Calculated properties

* PdNi3Si4 (Pm), +2.25% biaxial strain in the (100) plane, other dimensions held: vdW-DF density of electronic states g(E) within roughly 0.2 eV on either side of the Fermi level 0.313 states/eV per atom
* cubic Nb-Ni-Zn compound Nb6NiZn (No. 200): DFT (PBEsol) density of electronic states g(E) within roughly 0.2 eV on either side of the Fermi level 1.395 states/eV per atom
* A15 V3Ga: DFT (LDA) density of electronic states g(E) within roughly 0.2 eV on either side of the Fermi level 1.837 states/eV per atom
* monoclinic scandium bismuth iron oxide ScBi2FeO6 (No. 12): vdW-DF-cx density of electronic states g(E) within roughly 0.2 eV on either side of the Fermi level 0.477 states/eV per atom, spin polarization ratio near the Fermi energy -76.98 %, maximum local spin moment 2.243 Bohr magnetons
* rhombohedral Ge2Si3C3Sn2 (No. 160): rev-vdW-DF2 (remark: doubtful) density of electronic states g(E) within roughly 0.2 eV on either side of the Fermi level 0.147 states/eV per atom
* cubic SiGa (No. 221): DFT (r2SCAN) (remark: doubtful) density of electronic states g(E) within roughly 0.2 eV on either side of the Fermi level 0.412 states/eV per atom
* hexagonal AlGeN2 (No. 194), on the lattice of GaGeN2: DFT (PBE) density of electronic states g(E) within roughly 0.2 eV on either side of the Fermi level 0.397 states/eV per atom
* rock-salt InSb (Fm-3m): DFT (PBE) (remark: doubtful: the k-mesh, or the interpolation on it, may be too coarse) density of electronic states g(E) within roughly 0.2 eV on either side of the Fermi level 0.624 states/eV per atom, mean Fermi speed 9.994 10⁵ m/s
* hexagonal tantalum lead selenide TaPbSe2 (No. 187), at 3 GPa: DFT (r2SCAN) density of electronic states g(E) within roughly 0.2 eV on either side of the Fermi level 0.390 states/eV per atom, mean Fermi speed 5.341 10⁵ m/s
* trigonal TiTaS3Te (No. 156): DFT (r2SCAN) density of electronic states g(E) within roughly 0.2 eV on either side of the Fermi level 0.612 states/eV per atom
* cubic In-Cu compound In2Cu (No. 225), +0.8% uniaxial strain along [001]: DFT (PBEsol) density of electronic states g(E) within roughly 0.2 eV on either side of the Fermi level 0.339 states/eV per atom, mean Fermi speed 12.69 10⁵ m/s, strain energy 0.452 meV atom⁻¹, uniaxial stress (+ tensile, − compressive) 0.873 GPa
* Ag2Ni3Sn2 (C2/m), -0.75% uniaxial strain along [010]: rSCAN density of electronic states g(E) within roughly 0.2 eV on either side of the Fermi level 0.562 states/eV per atom, strain energy 0.190 meV atom⁻¹, uniaxial stress (+ tensile, − compressive) -0.554 GPa
* gamma-TiAl, +1.2% biaxial strain in the (100) plane: DFT (LDA) density of electronic states g(E) within roughly 0.2 eV on either side of the Fermi level 0.878 states/eV per atom, mean Fermi speed 3.813 10⁵ m/s, strain energy 3.267 meV atom⁻¹, average in-plane stress (tensile positive) 2.691 GPa
* CuZr (Pm-3m), +3% biaxial strain in the (111) plane, other dimensions held: DFT (PBEsol) density of electronic states g(E) within roughly 0.2 eV on either side of the Fermi level 1.433 states/eV per atom, mean Fermi speed 2.841 10⁵ m/s, maximum local spin moment 0.000 Bohr magnetons, strain energy 24.78 meV atom⁻¹, average in-plane stress (tensile positive) 7.604 GPa
* cubic Ta-Ru-Zn compound TaRuZn2 (No. 225): WC density of electronic states g(E) within roughly 0.2 eV on either side of the Fermi level 0.433 states/eV per atom, mean Fermi speed 4.929 10⁵ m/s
* cubic Ni-Mg-Sn compound Ni2MgSn (No. 225): DFT (PBEsol) density of electronic states g(E) within roughly 0.2 eV on either side of the Fermi level 0.490 states/eV per atom, mean Fermi speed 6.584 10⁵ m/s
* Na2Ni2CS (P4mm), +2% biaxial strain in the (001) plane: DFT (r2SCAN) density of electronic states g(E) within roughly 0.2 eV on either side of the Fermi level 0.396 states/eV per atom
* SnCd3Se3Te (Pm), on the lattice of SnGe3Se3Te: DFT (LDA) density of electronic states g(E) within roughly 0.2 eV on either side of the Fermi level 0.176 states/eV per atom
* Hf3Zr2B4N (R3m): DFT (PBE) density of electronic states g(E) within roughly 0.2 eV on either side of the Fermi level 0.363 states/eV per atom
* TiTaC2 (P4/mmm), -1% uniaxial strain along [100]: DFT (PBEsol) density of electronic states g(E) within roughly 0.2 eV on either side of the Fermi level 0.293 states/eV per atom, mean Fermi speed 6.881 10⁵ m/s, strain energy 1.752 meV atom⁻¹, uniaxial stress (+ tensile, − compressive) -5.358 GPa
* rock-salt LaSe (No. 225): DFT (PBEsol) density of electronic states g(E) within roughly 0.2 eV on either side of the Fermi level 0.594 states/eV per atom, mean Fermi speed 6.880 10⁵ m/s, Hill shear modulus 34.67 GPa, polycrystalline Young's modulus (Hill) 90.63 GPa, C11 196.2 GPa, C12 19.19 GPa
* Mo3CrN4 (P-6m2), +0.8% biaxial strain in the (0001) plane: r2SCAN+SOC density of electronic states g(E) within roughly 0.2 eV on either side of the Fermi level 0.516 states/eV per atom, strain energy 2.695 meV atom⁻¹, average in-plane stress (tensile positive) 5.462 GPa
* FeCoNi (Imm2): WC density of electronic states g(E) within roughly 0.2 eV on either side of the Fermi level 1.084 states/eV per atom, mean Fermi speed 2.579 10⁵ m/s, spin polarization ratio near the Fermi energy -70.64 %, maximum local spin moment 2.549 Bohr magnetons
* tetragonal Co-Ni-Al compound CoNiAl2 (No. 123): DFT (PBEsol) density of electronic states g(E) within roughly 0.2 eV on either side of the Fermi level 0.576 states/eV per atom, mean Fermi speed 3.843 10⁵ m/s